Calculated properties

formula, symmetry, system, method, result
TaMo2B2 (tantalum molybdenum boride), P4/mbm, -, r²SCAN, a-axis lattice constant 6.091 Å; unit-cell edge length c 3.174 Å; mass per unit volume 11.13 g/cm^3; mean nearest-neighbor separation 2.208 Å; shortest bond length from Mo to its first coordination sphere 2.383 Å; maximum first-shell Mo–neighbour separation r_max 2.440 Å
Pt2NiAl3, P-4m2, at 8 GPa, r²SCAN, a-axis lattice constant 3.995 Å; unit-cell edge length c 5.891 Å; mass per unit volume 9.355 g/cm^3; mean nearest-neighbor separation 2.481 Å; shortest bond length from Ni to its first coordination sphere 2.486 Å; maximum first-shell Ni–neighbour separation r_max 2.486 Å